- cluster of 6 Cu atoms on Si(111) with each top Si atom bonded to one CH3, most stable cluster geometry obtained, surface reaction not included: r²SCAN+rVV10 (remark: this method missed its lab check; an atom lies within the surface; includes the cost of raising sunken adatoms to the surface) cluster binding energy per atom vs. separated adatoms on the surface (positive = bound) -0.01 eV
- ion-pair process e⁻ + CoCl2(OH2) → [CoCl2]⁻ + [H2O]⁺ + e⁻ (gas phase): PBE0-D3(BJ)//ωB97X-D3(BJ) (remark: not checked against measurements) E_th (thermochemical, 0 K) 10.67 eV
- M-phase (P21/c) Hf0.5Zr0.5O2 (100) film with 6 layers of metal ions and vacuum on both sides, alternating Hf/Zr planes, 2 extra O in peroxide form per face per 27 Å² cell: r²SCAN+rVV10 (remark: not checked against measurements; the k-mesh can miss a band edge) IP (average of both sides) 7.95 eV, electron affinity averaged over both surfaces 4.80 eV, calculated VBM–CBM gap (counting any surface states) 3.15 eV
- dissociative electron ionisation of an isolated LaOBr molecule giving neutral LaO, Br⁺ and 2 outgoing electrons: r²SCAN-D4//ωB97X-D3(BJ) (remark: not checked against measurements) E_th (thermochemical, 0 K) 16.22 eV
- antipolar Pbca Hf0.5Zr0.5O2 co-doped with 12.5% Al and 6.25% Ge on the cation sublattice and charge-compensated by 3.12% vacancies on the O sublattice, σ = 0, single SQS configuration, Hf13Zr13Al4Ge2O62: r²SCAN+rVV10 (remark: not checked against measurements; the polar phase is strongly distorted) total energy relative to the ferroelectric orthorhombic phase (Pca21) 2.9 meV per formula unit
- one Zn atom on an unsupported 1H-MoS2 monolayer in which a single Mo is replaced with Nb: rev-vdW-DF2 on r²SCAN+rVV10 geometries (remark: not checked against measurements) energy barrier for passing through the monolayer from the landing site 5.25 eV
- 4H-SiC (space group P63mc), N on C's site next to interstitial H, 4H polytype, charge +1, spin 1/2, on the quasi-cubic site of C, about Cs symmetry, nucleus: C with 4 Si at 1.89 to 1.90 Å and 1 H at 2.06 Å, 2.06 Å from the atom with the most spin, mean of 2 alike: HSE06 hybrid DFT (remark: this charge is never the stable one) isotropic HFCC for ¹³C 25.4 MHz, ¹³C anisotropic hyperfine parameter b (A∥ = a + 2b) 6.11 MHz, net unpaired spin inside the atomic Voronoi polyhedron 0.057 electrons, s-orbital spin population in the atom's PAW sphere 0.004 electrons, integrated p spin density inside the atomic PAW sphere 0.029 electrons
- an isolated pair of neutral Mg and W atoms, lowest electronic state found, relative to the separate atoms: scalar-relativistic Hartree-Fock (remark: not checked against measurements; lacks spin-orbit coupling, which matters here) interaction energy at a separation of 2.6 Å 0.257 eV
- GaN with 41.7% cation-site Lu doping in the layered-hexagonal (h-BN-type) phase, layers held planar, σ = 0, single SQS configuration, Ga28Lu20N48: HSE06 on r²SCAN+rVV10 geometries (remark: not checked against measurements) relative energy with respect to the wurtzite phase 184.8 meV per formula unit
- first transition state in the aqueous cleavage of the Si-Si bond of Si(OSiH3)(SiH3)(OH)-SiH3 (a cluster model of silicon with oxygen) by F⁻, 3 further explicit waters, etchant at 1 mol/L, associative path; at this point: Si-F forms: ωB97M-V/SMD//B3LYP-D4 Wiberg bond index of the Si–Si bond to the leaving group 0.92, IAO atomic charge at the Si centre 1.08 e, IAO partial charge of the leaving silicon atom 0.34 e, Wiberg bond index of the forming Si–F bond 0.08
- isolated Ar⁰–Hf⁰ atom pair, lowest state found, referenced to the free atoms: scalar-relativistic LDA (remark: not checked against measurements) interaction energy at a separation of 0.7 Å 558.5 eV, interaction energy at a separation of 0.8 Å 341.6 eV, interaction energy at a separation of 0.9 Å 212.6 eV
- the gas-phase dissociation CHFBr2⁻ (in loosely held pieces) → CFBr2 + H⁻: ωB97M-V//ωB97X-D3(BJ) (remark: not checked against measurements) dissociation energy (T = 0 K) 4.37 eV
- amorphous oxide with a metal composition of In:Ga:Zn = 3:1:2, Zn atom (bonded to 5 O; 3.87 Å from the defect) at interstitial H (charge -1; as a hydroxyl; nearest metals In at 2.6 Å, In at 2.6 Å, Ga at 2.7 Å, Zn at 2.8 Å and In at 3.1 Å): r2SCAN meta-GGA (remark: not checked against measurements; a learned potential made the glass; it may ionize in a larger cell; metals trap two of the electrons, and in HSE06 such forms are almost never as stable as charge +1; without the cell's charged background, about 0.2 eV higher per unit of positive charge; with the core hole its sign may differ) initial-state chemical shift of the Zn 1s binding energy from its mean in the defect-free film -0.50 eV, initial-state Zn 1s core-level binding energy shift relative to the same atom in the defect-free structure -0.05 eV
- InGaZnO4 (amorphous), Zn atom (bonded to 4 O; 2.16 Å from the defect) at an O vacancy holding two H (charge 0; as two H on metals; the missing O was bonded to 1 In, 1 Ga and 1 Zn; nearest metals Ga at 1.8 Å, Zn at 2.2 Å, In at 2.3 Å, Zn at 2.8 Å and Ga at 3.6 Å): r2SCAN meta-GGA (remark: such values missed their lab check; a learned potential made the glass; includes a lasting rearrangement of the glass; the sign means little, as η is near 1) ⁶⁷Zn C_Q -19.2 MHz, quadrupolar asymmetry 0.99
- ZnO (wurtzite), Na content 8.33% and In content 8.33% of cation sites, σ = 0, single SQS configuration, Zn40Na4In4O48: r²SCAN+rVV10 ECN(Zn) 3.9, mean bond length around Zn 1.968 Å, ECN(Na) 3.9, mean bond length around Na 2.207 Å, ECN(In) 4.1, mean bond length around In 2.074 Å
- the reaction MoOCl4(g) + 5 BH3(g) → Mo(s) + 4 BH2Cl(g) + BH2OH(g) + 2 H2(g): CCSD(T) with measured sublimation enthalpies ΔH(298 K) of reaction -5.79 eV
- amorphous oxide with a metal composition of In:Ga:Zn = 5:1:3, In atom (bonded to 5 O; 2.52 Å from the defect) at interstitial H (charge -1; as a hydroxyl; nearest metals Zn at 2.4 Å, Zn at 2.5 Å, In at 2.5 Å, In at 2.9 Å and In at 3.3 Å): HSE06 on r²SCAN geometries (remark: such values missed their lab check, which had only other elements; a learned potential made the glass; it may ionize in a larger cell; metals trap two of the electrons, and in HSE06 such forms are almost never as stable as charge +1; includes a lasting rearrangement of the glass) ¹¹⁵In nuclear quadrupole coupling constant (C_Q) 276 MHz
- amorphous In-Ga-Zn oxide (In:Ga:Zn = 2:2:1), Ga atom (bonded to 5 O; 2.55 Å from the defect) at interstitial H (charge +1; as a hydroxyl; nearest metals Ga at 2.3 Å, Ga at 2.5 Å, Ga at 2.5 Å, In at 2.6 Å and Zn at 3.0 Å): r2SCAN meta-GGA (remark: not checked against measurements; a learned potential made the glass; without the cell's charged background, about 0.2 eV higher per unit of positive charge; with the core hole its sign may differ) initial-state chemical shift of the Ga 1s binding energy from its mean in the defect-free film 0.11 eV, initial-state Ga 1s core-level binding energy shift relative to the same atom in the defect-free structure 0.45 eV
- thermal Al3Ta ALD with the TaBr5–Al(N(CH3)2)3–H2 pulse sequence on the Al-terminated Al3Ta(110) starting surface, doses: 10 Pa for 2 s then 100 Pa for 10 s then 100 Pa for 10 s, with 5 s purges: a mean-field microkinetic model on optB88-vdW//rev-vdW-DF2 (worse than guessing on published processes) (remark: this model missed its lab check; saturation is unsure, as dense layers rebuild the surface; self-limited growth, off the film's composition, with solid TaC favoured; not yet steady; the outcome rests on a by-product's vapour pressure, which is very unsure) net Al GPC at 200 °C 0.00 atoms/nm², net Ta GPC at 200 °C 0.23 atoms/nm²
- H-saturated Ge(100)-2×1 (two H per dimer, one on each Ge), band of the rock of CH2 bonded to C and N (mixed with the rock of CH3 bonded to C; the lower in wavenumber of 2 such; 2 modes per cell) at the reacting site after the step Ge-H* + Hf(NEtMe)4 → Ge-Hf(NEtMe)3* + HNEtMe, 1.3 nm² supercell: DFT (PBEsol) (remark: the product may have lower forms) harmonic vibrational frequency (intensity-weighted average) 767 cm-1
- dissociation of HOCl into ClO and H in the gas phase: PBE0-D3(BJ)//ωB97X-D3(BJ) (remark: not checked against measurements) bond dissociation energy D_0 3.81 eV
- gas-phase dissociative ionization e⁻ + GeMe(NH2) → Ge(NH2) + CH3⁺ + 2 e⁻: PBE0-D3(BJ)//ωB97X-D3(BJ) (remark: not checked against measurements) E_th (thermochemical, 0 K) 12.67 eV
- an isolated pair of neutral N and Ne atoms, lowest electronic state found, classical scattering by the repulsive part of the potential, by centre-of-mass energy: scalar-relativistic CCSD(T) (remark: not checked against measurements) σ_m at 100 eV 1.44 Å², σ_m at 300 eV 0.769 Å², σ_m at 1000 eV 0.323 Å², σ_m at 3000 eV 0.111 Å²
- polar orthorhombic (Pca21) ZrO2 with Y on 6.25% of the cation sites and Ta on 6.25% of the cation sites, (001) film at 0% biaxial strain, one quasi-random Zr28Y2Ta2O64 cell, uniform polarization reversal with oxygen crossing the cation planes, through Pbcm: HSE06 on r²SCAN+rVV10 geometries calculated VBM–CBM gap (at the transition state) 5.26 eV
- amorphous Ta2O5 with 4.7 OH per nm²: HSE06//r²SCAN+rVV10 (remark: one small patch, and a learned potential made the glass; the surface is metastable, as it has a lower form; a thin slab's edges, which may be those of its other face) vacuum-aligned VBM energy -7.40 eV, vacuum-aligned conduction band minimum -2.55 eV
- amorphous oxide with a metal composition of In:Ga:Zn = 4:2:3, O atom (bonded to 2 In and 2 Zn; 3.06 Å from the defect) at an O vacancy holding one H (charge -1; as H on metal; the missing O was bonded to 2 In and 1 Zn; nearest metals In at 1.7 Å, In at 2.1 Å, Zn at 2.1 Å, In at 3.4 Å and In at 3.5 Å): r2SCAN meta-GGA (remark: not checked against measurements; a learned potential made the glass; metals trap two of the electrons, and in HSE06 such forms are almost never as stable as charge +1; without the cell's charged background, about 0.2 eV higher per unit of positive charge; with the core hole its sign may differ) initial-state chemical shift of the O 1s binding energy from its mean in the defect-free film -0.49 eV, initial-state O 1s core-level binding energy shift relative to the same atom in the defect-free structure 0.04 eV
- HfO2 (polar orthorhombic Pca2₁) doped with Ca on 3.12% of the cation sublattice and charge-balanced by vacancies on 1.56% of O sites, one Hf31CaO63 quasi-random supercell as a single-domain (111) film, equibiaxial strain of +3%, Voigt axes set with 1 on the long axis and 3 on the polarization vector counted from the fluorite structure: r²SCAN+rVV10 clamped-ion elastic constant C33 424 GPa
- substrate-free HfO2 film with a thickness of 2 cation layers, cut parallel to the (111) plane of the polar Pca21 crystal, polarization along c, H2O adsorbed on both sides, 4 per side per 45 Å² surface cell: r²SCAN+rVV10 (remark: this method missed its lab check; includes the effect of the field from its faces' net charge) E_ads per H2O on the clean slab (negative if exothermic) -1.310 eV
- Ti-substituted wurtzite Zn0.67Mg0.33O (cation-site fraction 2.08%) with compensating cation vacancies (cation-site fraction 2.08%), fully relaxed, single Zn30Mg16TiO48 SQS, single domain: DFT (PBEsol) (remark: the same calculation in r2SCAN+rVV10 missed its lab check) d33 17.2 pm/V, d31 -7.4 pm/V, d15 -10.8 pm/V, d33,f of a substrate-clamped film along the c axis 8.64 pm/V
- antipolar Pbca ZrO2 (210) slab in vacuum (3 cation layers), indices based on a 10.1 × 5.3 × 5.1 Å unit cell, bare surfaces: HSE06 on r²SCAN+rVV10 geometries (remark: not checked against measurements) parent bulk phase energy with the monoclinic (P21/c) bulk set to zero 55.1 meV per cation
- the gas-phase reaction PCl3 → PCl2 + Cl: ωB97M-V//PBE0-D3(BJ) (remark: may be wrong, to judge by measurements) enthalpy of bond dissociation at 298 K 324.3 kJ mol⁻¹, Gibbs free energy change of the reaction at 298 K and 1 bar 282 kJ mol⁻¹, Gibbs free energy change of the reaction at 500 K and 1 bar 254 kJ mol⁻¹, Gibbs free energy change of the reaction at 700 K and 1 bar 226 kJ mol⁻¹
- gaseous O2CH, name: the neutral radical of the formato ligand: B2GP-PLYP-D3(BJ)//ωB97X-D3(BJ) adiabatic electron affinity 3.61 eV